Simulation summary

Within DFT (r2SCAN), InAuYb in P-62m, #189 is found to have an average Bader volume per Yb atom of 16.8 Å^3, an average Bader volume per Au atom of 28.6 Å^3 and an average Bader volume per In atom of 23.5 Å^3.

Within r2SCAN+rVV10, C13H13OP in Pc, #7 is found to have an average C Bader charge of -0.14 e, an average H Bader charge of 0.02 e, an average P Bader charge of 3.15 e and an average O Bader charge of -1.52 e.

ordered BaZn2Sn0.5Si1.5 in P4mm, #99 was studied in DFT (r2SCAN), where its optical dielectric constant (real part, 633 nm) equals 8.7 and its imaginary part of the relative permittivity at 633 nm equals 21.

Within DFT (r2SCAN), CuFe2MnN in P4/mmm, #123 is found to have an average Mn Bader charge of 0.84 e, an average Fe Bader charge of 0.60 e, an average Cu Bader charge of -0.41 e and an average N Bader charge of -1.61 e.